DFT results

[r2SCAN meta-GGA] LiNbFe2P2 (P4mm): cell volume per atom = 13.1 Å³/atom
[r2SCAN meta-GGA] Sr2LaSi (P42/n, #86): cell volume per atom = 36.3 Å³/atom